First-principles data

Zn on Si's site near the interface of amorphous SiO2 on amorphous InGaZnO4 (model 2), 1.9 Å into the amorphous SiO2 from interface 2, at a site bonded to 4 O
functional: HISS
remark: one site in one model; a metastable level in HSE06; includes a wider rearrangement of the stack; not converged with the cell's size; the same calculation in HSE06 missed its lab check
transition level above valence band of amorphous InGaZnO4 (-1/-2): 1.89 eV

heavily carbon-doped AlN (P63mc, 6.25% of the aluminum replaced, 3.0×10²¹ dopant atoms/cm³), periodic array of neutral dopants, at the undoped r2SCAN lattice, site symmetry m, no spin-orbit coupling
functional: DFT-r2SCAN
remark: not checked against measurements
calculated mean energy of the second-lowest majority-spin impurity band in the gap (above the valence band edge): 2.87 eV
calculated bottom of the second-lowest majority-spin impurity band in the gap (above the valence band edge): 2.73 eV
calculated top of the second-lowest majority-spin impurity band in the gap (above the valence band edge): 2.98 eV
filling of the second-lowest majority-spin impurity band in the gap: 100 %
share on C of the second-lowest majority-spin impurity band in the gap: 48 %
share on C's neighbors of the second-lowest majority-spin impurity band in the gap: 32 %

O(2×1)/W(110) with threefold-hollow adsorption at θ_O = 0.5, surface W atom (bonded to 2 O and 10 W, and to Cl of the adsorbate; 1.1 Å below the adsorbate-free surface's top heavy atom) beside the adsorbed product of the step MoO2Cl2 → MoO2Cl* + Cl*, coverage 0.88 per nm²
functional: r2SCAN+rVV10
remark: the product may have lower forms
shortest bond length W-O: 2.05 Å
longest bond length W-O: 2.09 Å
shortest bond length W-W: 2.69 Å
longest bond length W-W: 3.18 Å
bond length W-Cl (to the adsorbate): 2.59 Å

surface reaction AlH(CH3)Cl* → Al(CH3)Cl* + H* over θ-CuAl2(101) (Al/Cu termination)
functional: optB88-vdW//rev-vdW-DF2
remark: the same calculation in rev-vdW-DF2 missed its lab check
activation barrier from the adsorbed reactant: 0.19 eV
energy of the transition state relative to the gas-phase reactant: -1.26 eV

V2AlC in P63/mmc, Sb on V's site
functional: optB86b-vdW on r2SCAN geometries
remark: not checked against measurements
solution energy (against bulk Sb and bulk V): 5.18 eV

SiC in P63mc, O on Si's site at the triple Shockley stacking fault (5,3) on (0001), 4H polytype, Zhdanov numbers counted towards the Si face, charge 0
functional: PBEsol on rescaled r2SCAN geometries (VASP)
remark: not checked against measurements
segregation energy (on the site nearest the fault plane, negative if bound, from the bulk's hexagonal site): -0.001 eV
segregation energy (on the lowest site near the fault, negative if bound, from the bulk's hexagonal site): -0.010 eV

amorphous oxide of Ga and Zn in the atomic ratio 2:1, Ga atom (with a share of the trapped electrons; neighbours O at 1.87, 1.89 and 1.90 Å; nearest metal Ga at 2.63 Å; 1.45 Å from the defect) at an O vacancy (charge 0; the missing O was bonded to 3 Ga; nearest metals Ga at 1.4 Å, Ga at 1.6 Å, Ga at 2.0 Å, Zn at 3.4 Å and Ga at 3.5 Å)
functional: DFT-r2SCAN
remark: such values missed their lab check; a learned potential made the glass; the sign means little, as η is near 1
quadrupole coupling C_Q of ⁷¹Ga: -13.4 MHz
field-gradient asymmetry η: 0.93

cubic ordered Mg0.25Zn0.75Se in P-43m, Ir_Zn, an ordered alloy
functional: DD-RSH-CAM
zero phonon line (electron capture at charge +1): 2.42 eV
relaxation energy (electron capture at charge +1): 0.47 eV
mean phonon energy (electron capture at charge +1): 24 meV
lower bound on the Huang Rhys factor (electron capture at charge +1): 19.5
classical barrier to nonradiative capture (electron capture at charge +1): 2.00 eV
emission peak if radiative (electron capture at charge +1): 1.94 eV

beta-Ga2O3 in C2/m, Be on Ga's site next to Sn on Ga's site, charge 0, on the Ga site with 4 O at 1.84 to 1.87 Å and the Ga site with 6 O at 1.94 to 2.08 Å, atom: Be with 4 O at 1.62 to 1.91 Å, part of the defect
functional: PBEsol ΔSCF on r2SCAN geometries
remark: such values missed their lab check, which had only other elements
core-level Be 1s binding-energy shift (relative to Be on Ga's site at charge -1): 0.32 eV

reaction Rh(EtCp)(cod)* → Rh(EtCp)* + cod* on Rh(211) precovered with 11.2 H per nm², 1.78 nm² cell, cod: 1,5-cyclooctadiene
functional: harmonic transition-state theory on RPBE//rev-vdW-DF2
remark: an adsorbate's ring lies on the surface, and has nearly left its metal; the barrier may be too high, as the path starts above the reactants' lowest state; a lower path, on which other bonds change too, may exist; DFT didn't follow the whole path; may be too fast, as any rise to the separated fragments isn't counted; the reactant is unbound in this method, so this means little
log10 of the forward rate constant in s⁻¹ (200 °C): -6.6
log10 of the forward rate constant in s⁻¹ (300 °C): -3.2
log10 of the forward rate constant in s⁻¹ (400 °C): -0.8

2H-tungsten diselenide, N_Se, 2H polytype, at the measured lattice, charge -1, C3v symmetry, local vibrational mode: the highest of 3, 2-fold degenerate
functional: DFT-r2SCAN
harmonic wavenumber: 575 cm-1
harmonic wavenumber (from the fewer displacements used to compare functionals): 577 cm-1
harmonic wavenumber (¹⁵N in place of ¹⁴N at the defect's N): 557 cm-1

fluorinated α-Al2O3(0001), with 15.3 bridging F per nm², band of the Al-F stretch of F bonded to two Al (mixed with the symmetric Al-F stretch of F bonded to two Al; motion of the slab's own bonds; 20 modes per cell), 1.4 nm² cell
functional: DFT-PBEsol
remark: not checked against measurements; rough, from few k-points
infrared intensity (per cell, summed over both in-plane directions): 2000 km/mol